DFT results

In on Li's site in ferroelectric LiNbO3 (R3c) (in the growth that favours it most) was studied in r2SCAN with HSE06 band edges (remark: further charges may be stable), where its formation energy with the Fermi level at midgap equals -1.65 eV.
Within PBE0, the Mg–Sc complex (Mg_{Hf}–Sc_{Hf}) in ordered Hf₀.₅Zr₀.₅O₂ (Pc) (compositionally ordered alloy) (remark: the host may rearrange around Mg_Hf–Sc_Hf(0)) is found to have a (−/0) acceptor level above the valence band of 1.30 eV.
Within DFT-r2SCAN, a random alloy of Ga0.75V0.25N (P63mc) is found to have an average volume per atom of 12 Å3/atom.
Sc-site Zr (Zr_{Sc}) in cesium scandium molybdate (P3̄m1) was studied in r2SCAN with HSE06 band edges (remark: further charges may be stable), where its luminescence band width at 300 K for capture of a hole by the defect with charge 0 equals 0.76 eV.
Within DFT-r2SCAN, a dilute Ca solute on Co's site in Co2N (Pnnm) is found to have a solution energy at the solubility limit of 1.67 eV and a solute misfit volume of 12.3 Å³ per solute atom.
Within DFT-r2SCAN, a single Cd ↔ Mg site swap in ordered Mg₀.₅Cd₀.₅GeP₂ (I4̄) (charge: 0) is found to have an antisite pair formation energy (nearby sites) of 0.02 eV.
Li on Ca's site in Li4Ca(BO3)2 (Pnnm) was studied in r2SCAN with HSE06 band edges (remark: further charges may be stable), where its zero-phonon line energy E_ZPL for capture of an electron by the defect with charge 0 equals 4.83 eV, its Franck–Condon shift for electron capture at charge 0 equals 1.51 eV, its average vibrational quantum for electron capture by a centre of charge 0 equals 92 meV, its lower bound on the Huang–Rhys factor S for electron capture in charge state 0 equals 16.4, its classical electron capture barrier ΔE_b (initial charge 0) equals 1.82 eV and its photoluminescence peak energy for radiative recombination of a conduction-band electron with the defect in charge state 0 equals 3.31 eV.
a potassium cyanide(101) slab (Pmmn) (top layer CN, then K, from the bulk band edges) was studied in DFT-HSE06, where its ionization potential equals 7.3 eV.
The N–Sr complex (N_{O}–Sr_{La}) in hexagonal lanthana was studied in DFT-HSE06 (remark: N_O–Sr_La(+6) may not be converged; the host may rearrange around N_O(+7); N_O(+7) may not be converged), where its E_bind ((N_{O}–Sr_{La})⁶⁺ formed from N_{O}⁷⁺ + Sr_{La}⁻, energy released on pairing) equals 1.04 eV.
Within DFT-r2SCAN, the (10-10) surface of GdNiZn (P-62m) (ending in Zn over GdNiZn) is found to have a WF of 3.8 eV.
Within DFT-r2SCAN, the Be–vacancy complex (Be_{Ga}–V_{Ga}) in gallium nitride (remark: Be_Ga–v_Ga(-4) may not be converged; Be_Ga–v_Ga can rearrange into a lower defect) is found to have a lowest energy found at a separation of 4.5 Å relative to the nearest-neighbor pair (charge state -4) of -0.43 eV.
Within r2SCAN+U, a disordered solid solution of (Fe₀.₇₅Cr₀.₂₅)₂O₃ (R3̄c) is found to have an average magnitude of the local Fe spin moment (atomic spheres) of 3.89 μ_B, an average magnitude of the local Cr spin moment (atomic spheres) of 2.34 μ_B and an average magnitude of the local O spin moment (atomic spheres) of 0.05 μ_B.
CdNpO₈Te₂ (C2/m) was studied in r2SCAN+rVV10, where its total magnetic moment per atom equals 0.0 μB/atom.
a PdSr₂(100) slab (Pnma) (top layer Sr, then Sr) was studied in DFT-r2SCAN, where its WF equals 2.6 eV.
Within r2SCAN with HSE06 band edges, Hf-site Nd (Nd_{Hf}) in hafnon (hafnium silicate) (under the most favorable growth conditions for the defect) (remark: further charges may be stable) is found to have a formation energy with the Fermi level at midgap of 0.22 eV.
A neutral Mn vacancy in Mn2CoGa (Imm2) (site 2b at 0 0.5 0.25, Mn-rich) was studied in DFT-r2SCAN, where its unrelaxed defect formation energy equals 1.75 eV and its total moment difference (final − initial) equals 4.5 μ_B.